ZrNi2Al5 in I4/mmm | RPBE (remark: not checked against measurements) | SF, summed over both spins: 17.6 Å⁻² | average carrier speed at the Fermi level: 5.62 ×10⁵ m/s | N(EF): 0.315 states/(eV atom)
Ta3Be2 in P4/mbm | r²SCAN + SOC (remark: not checked against measurements) | SF, summed over both spins: 31.6 Å⁻² | average carrier speed at the Fermi level: 4.15 ×10⁵ m/s | N(EF): 0.735 states/(eV atom)
eta2-CuAl in C2/m | TASK (remark: not checked against measurements) | SF, summed over both spins: 24.5 Å⁻² | average carrier speed at the Fermi level: 12.1 ×10⁵ m/s | N(EF): 0.180 states/(eV atom)
body-centered cubic Mg | RPBE (remark: not checked against measurements; the lattice has imaginary phonons at 295 K in one or more functionals) | SF, summed over both spins: 35.6 Å⁻² | average carrier speed at the Fermi level: 12.4 ×10⁵ m/s | N(EF): 0.436 states/(eV atom)
H-phase Ti2AlC | LAK (remark: not checked against measurements) | SF, summed over both spins: 18.7 Å⁻² | average carrier speed at the Fermi level: 5.55 ×10⁵ m/s | N(EF): 0.296 states/(eV atom)
B2 TiRh in Pm-3m | DFT (PBEsol) (remark: not checked against measurements; the lattice has imaginary phonons at 295 K in one or more functionals) | SF, summed over both spins: 58.2 Å⁻² | average carrier speed at the Fermi level: 4.14 ×10⁵ m/s | N(EF): 1.39 states/(eV atom)
Heusler ScNi2In | r2SCAN meta-GGA (remark: not checked against measurements) | SF, summed over both spins: 33.3 Å⁻² | average carrier speed at the Fermi level: 5.41 ×10⁵ m/s | N(EF): 0.585 states/(eV atom)
D022 HfGa3 in I4/mmm | TASK (remark: not checked against measurements) | SF, summed over both spins: 20.4 Å⁻² | average carrier speed at the Fermi level: 10.3 ×10⁵ m/s | N(EF): 0.219 states/(eV atom)
Ni5Ga3 in Cmmm, with the a axis shorter than b | RPBE (remark: not checked against measurements) | SF, summed over both spins: 22.8 Å⁻² | average carrier speed at the Fermi level: 4.01 ×10⁵ m/s | N(EF): 0.550 states/(eV atom)
CsCl-type RuAl | TASK (remark: not checked against measurements) | SF, summed over both spins: 55.1 Å⁻² | average carrier speed at the Fermi level: 7.78 ×10⁵ m/s | N(EF): 0.734 states/(eV atom)
ZrSi2 in Cmcm | RPBE (remark: not checked against measurements) | SF, summed over both spins: 12.7 Å⁻² | average carrier speed at the Fermi level: 6.32 ×10⁵ m/s | N(EF): 0.230 states/(eV atom)
L10 TiAl | r²SCAN (VASP) (remark: not checked against measurements) | SF, summed over both spins: 33.4 Å⁻² | average carrier speed at the Fermi level: 4.64 ×10⁵ m/s | N(EF): 0.768 states/(eV atom)
MgPd5P in P4/mmm | r²SCAN + SOC (remark: not checked against measurements) | SF, summed over both spins: 16.6 Å⁻² | average carrier speed at the Fermi level: 6.51 ×10⁵ m/s | N(EF): 0.255 states/(eV atom)
face-centered cubic Au | LAK (remark: not checked against measurements) | SF, summed over both spins: 35.9 Å⁻² | average carrier speed at the Fermi level: 15.0 ×10⁵ m/s | N(EF): 0.261 states/(eV atom)
ordered Mg0.5Zn0.5Ag in Fm-3m | r2SCAN meta-GGA (remark: not checked against measurements) | SF, summed over both spins: 34.7 Å⁻² | average carrier speed at the Fermi level: 14.4 ×10⁵ m/s | N(EF): 0.251 states/(eV atom)
γ-MoNi3, with the a axis shorter than b | r²SCAN + SOC (remark: not checked against measurements) | SF, summed over both spins: 29.1 Å⁻² | average carrier speed at the Fermi level: 3.17 ×10⁵ m/s | N(EF): 0.784 states/(eV atom)
Pt5AgSi in P4/mmm | r²SCAN + SOC (remark: not checked against measurements) | SF, summed over both spins: 26.9 Å⁻² | average carrier speed at the Fermi level: 5.35 ×10⁵ m/s | N(EF): 0.623 states/(eV atom)
Ru2NbAl in Fm-3m | TASK (remark: not checked against measurements; it has a gap in HSE06, so may be no metal) | SF, summed over both spins: 0.768 Å⁻² | average carrier speed at the Fermi level: 3.44 ×10⁵ m/s | N(EF): 0.0214 states/(eV atom)
ScCo2Si2 in I4/mmm | LAK (remark: not checked against measurements) | SF, summed over both spins: 20.9 Å⁻² | average carrier speed at the Fermi level: 5.46 ×10⁵ m/s | N(EF): 0.348 states/(eV atom)
hexagonal close-packed Os | TASK (remark: not checked against measurements) | SF, summed over both spins: 55.2 Å⁻² | average carrier speed at the Fermi level: 8.88 ×10⁵ m/s | N(EF): 0.552 states/(eV atom)
beta-brass (CuZn) | r2SCAN meta-GGA (remark: not checked against measurements) | SF, summed over both spins: 42.9 Å⁻² | average carrier speed at the Fermi level: 14.2 ×10⁵ m/s | N(EF): 0.235 states/(eV atom)
rock-salt TiC in Fm-3m | RPBE (remark: not checked against measurements) | SF, summed over both spins: 13.0 Å⁻² | average carrier speed at the Fermi level: 6.21 ×10⁵ m/s | N(EF): 0.145 states/(eV atom)
Hf2Pd2In in P4/mbm | LAK (remark: not checked against measurements; the lattice has imaginary phonons at 295 K in one or more functionals) | SF, summed over both spins: 18.7 Å⁻² | average carrier speed at the Fermi level: 5.47 ×10⁵ m/s | N(EF): 0.467 states/(eV atom)
ZrCuGa in P6_3/mmc | TASK (remark: not checked against measurements; the lattice has imaginary phonons at 295 K in one or more functionals) | SF, summed over both spins: 28.3 Å⁻² | average carrier speed at the Fermi level: 4.79 ×10⁵ m/s | N(EF): 0.712 states/(eV atom)
L21 LuCu2In | RPBE (remark: not checked against measurements) | SF, summed over both spins: 22.2 Å⁻² | average carrier speed at the Fermi level: 7.63 ×10⁵ m/s | N(EF): 0.372 states/(eV atom)
Ca2MgPd2 in Immm | DFT (PBEsol) (remark: not checked against measurements) | SF, summed over both spins: 21.4 Å⁻² | average carrier speed at the Fermi level: 7.25 ×10⁵ m/s | N(EF): 0.434 states/(eV atom)
Pt2CuIn in P4/mmm | HSE06 hybrid DFT (remark: not checked against measurements) | SF, summed over both spins: 22.4 Å⁻² | average carrier speed at the Fermi level: 10.4 ×10⁵ m/s | N(EF): 0.226 states/(eV atom)
Al6Re in Cmcm | HSE06 hybrid DFT (remark: not checked against measurements) | SF, summed over both spins: 10.2 Å⁻² | average carrier speed at the Fermi level: 6.79 ×10⁵ m/s | N(EF): 0.167 states/(eV atom)
LaPd in Cmcm | HSE06 hybrid DFT (remark: not checked against measurements) | SF, summed over both spins: 23.7 Å⁻² | average carrier speed at the Fermi level: 6.70 ×10⁵ m/s | N(EF): 0.576 states/(eV atom)
niccolite (NiAs) | RPBE (remark: not checked against measurements; the lattice has imaginary phonons at 295 K in one or more functionals) | SF, summed over both spins: 37.2 Å⁻² | average carrier speed at the Fermi level: 6.59 ×10⁵ m/s | N(EF): 0.614 states/(eV atom)
ordered Mg0.5Cd0.5Ag in Fm-3m | HSE06 hybrid DFT (remark: not checked against measurements) | SF, summed over both spins: 32.8 Å⁻² | average carrier speed at the Fermi level: 16.0 ×10⁵ m/s | N(EF): 0.237 states/(eV atom)
HfOsSi in P-62m | RPBE (remark: not checked against measurements; the lattice has imaginary phonons at 295 K in one or more functionals) | SF, summed over both spins: 20.3 Å⁻² | average carrier speed at the Fermi level: 5.30 ×10⁵ m/s | N(EF): 0.430 states/(eV atom)